Computed values

Calculations on NbRuPtAl (space group P4mm, tetragonal) with PET-MAD-S 1.6 (machine-learned potential) yield a bulk modulus of 200 GPa.